Simulation summary

Within HSE, the La–Sr complex (La_Zr–Sr_Hf) in ordered Hf0.5Zr0.5O2 (space group Pc) (ordered alloy, lowest-energy configuration for each charge state) (remark: the pair may not be bound; its two charges lie on unlike sites or axes; not checked against measurements) is found to have a (-1/-3) charge transition level above the VBM at -1.5% hydrostatic volume change of 1.483 eV, a (-1/-3) charge transition level above the VBM at +1.5% hydrostatic volume change of 1.448 eV, an ε(-1/-3) − E_VBM at -2% biaxial (001) strain of 1.486 eV, an ε(-1/-3) − E_VBM at +2% biaxial (001) strain of 1.437 eV, an ε(-1/-3) − E_VBM under [100] uniaxial stress at -1% strain of 1.469 eV and an ε(-1/-3) − E_VBM under [100] uniaxial stress at +1% strain of 1.459 eV. Within HSE, the Hf–Zr complex (Hf_Al–Zr_Al) in corundum (Al2O3) (ground-state structure at each charge state q) (remark: the supercell may bias an open shell's anisotropy; not checked against measurements) is found to have a (+1/0) charge transition level above the VBM at -1.5% hydrostatic volume change of 5.885 eV, a (+1/0) charge transition level above the VBM at +1.5% hydrostatic volume change of 5.843 eV, an ε(+1/0) − E_VBM at -2% biaxial (001) strain of 5.919 eV, an ε(+1/0) − E_VBM at +2% biaxial (001) strain of 5.581 eV, a thermodynamic transition level (+1/0) relative to the valence band maximum, uniaxial stress along [100] giving -1% strain, energetically preferred orientation of 5.873 eV and a thermodynamic transition level (+1/0) relative to the valence band maximum, uniaxial stress along [100] giving +1% strain, energetically preferred orientation of 5.814 eV. The B–Be complex (B_C–Be_Si) in 4H-SiC (ground-state structure at each charge state q) was studied in HSE (remark: not checked against measurements), where its (-1/-2) charge transition level above the VBM at -1.5% hydrostatic volume change equals 2.122 eV, its (-1/-2) charge transition level above the VBM at +1.5% hydrostatic volume change equals 2.125 eV, its ε(-1/-2) − E_VBM at -2% biaxial (001) strain equals 2.088 eV, its ε(-1/-2) − E_VBM at +2% biaxial (001) strain equals 2.025 eV, its thermodynamic transition level (-1/-2) relative to the valence band maximum, uniaxial stress along [100] giving -1% strain, energetically preferred orientation equals 2.075 eV and its thermodynamic transition level (-1/-2) relative to the valence band maximum, uniaxial stress along [100] giving +1% strain, energetically preferred orientation equals 2.097 eV. Within HSE, W on Hf's site next to Y on Hf's site in monoclinic HfO2 (space group P21/c) (in its lowest form at each charge) (remark: the supercell may bias an open shell's anisotropy; not checked against measurements) is found to have a (0/-1) charge transition level above the VBM at -1.5% hydrostatic volume change of 3.768 eV, a (0/-1) charge transition level above the VBM at +1.5% hydrostatic volume change of 3.675 eV, an ε(0/-1) − E_VBM at -2% biaxial (001) strain of 3.906 eV, an ε(0/-1) − E_VBM at +2% biaxial (001) strain of 3.580 eV, an ε(0/-1) − E_VBM under [100] uniaxial stress at -1% strain of 3.768 eV and an ε(0/-1) − E_VBM under [100] uniaxial stress at +1% strain of 3.656 eV.